Crystal; System; Theory; Remark; Adsorption energy E_ads of the reactant (negative = exothermic) [eV]; Reaction energy with reactants and products at infinite separation [eV]; Energy of the separated products relative to the separated reactants for the best site identified [eV]; ΔE (separated reactants → adsorbed products, before desorption) [eV]; Energy cost of releasing the product molecule from the surface into the gas phase [eV]
α-cristobalite SiO2(101) surface with 4.9 single silanol groups/nm²; "reaction O-Si(OMe)3* + H2O → O-Si(OH)(OMe)2* + MeOH (co-reactant's ligand exchange; following O-H* + Si(OMe)4 → O-Si(OMe)3* + MeOH; the grafted Si is bonded to one O of the surface), 1.63 nm² cell"; r²SCAN+rVV10; not checked against measurements; -0.76; 0.17; 0.00; -0.52; 0.69